DFT results

AM05 gives Fe2MgBa3O9 in No. 164 a net magnetization of 0.00 μ_B/atom. r2SCAN meta-GGA predicts that Al2MnV in No. 123 (+1.5% (001) biaxial strain) has a net magnetization of 0.83 μ_B/atom. DFT-LDA gives HfFe4Co in F-43m a net magnetization of 1.19 μ_B/atom. HSE06 hybrid DFT gives OsTlBr6 in R-3m (+0.75% uniaxial strain along [11-20]) a net magnetization of 0.00 μ_B/atom. GGA-PBEsol predicts that Pt4VGe3 in No. 139 (fixed VRu4Ge3 cell) has a net magnetization of 0.22 μ_B/atom. GGA-PBEsol gives VCrRbCl6 in No. 163 (+1.5% (0001) biaxial strain) a net magnetization of 0.67 μ_B/atom. r2SCAN meta-GGA predicts that Cu3SrO4 in No. 65 has a net magnetization of 0.12 μ_B/atom. GGA-PBE gives FeNa3As2 in No. 72 a net magnetization of 0.00 μ_B/atom.